Formula & Symmetry & System & Theory & Residual electrical resistivity [uOhm cm] & ρ$_{res}$/c (c = defect concentration) [μΩ cm per % of sites] \\
\hline
elemental ruthenium & P6$_3$/mmc & random distribution of Cu on the Ru sublattice, c = 12.0/100 per lattice site, no phonons, direction-averaged & PBEsol + Kubo-Greenwood & 48.9 & 4.1 \\